{"formula": "Cs3Cl2Br", "sg": "Immm", "xc": "WC", "calculated band gap [eV]": 4.73}
{"formula": "CuCoOS", "sg": "Cm", "xc": "BLYP", "calculated band gap [eV]": 0.00}
{"formula": "ordered InGa0.5Al0.5S3", "sg": "P-6m2", "case": "under an applied pressure of 1.5 GPa", "xc": "PBE", "calculated band gap [eV]": 0.29}
{"formula": "pyrochlore ytterbium dititanate", "case": "+4.5% (001) biaxial strain, out-of-plane dimension fixed", "xc": "PBEsol", "remark": "4f levels left out", "calculated band gap [eV]": 2.29}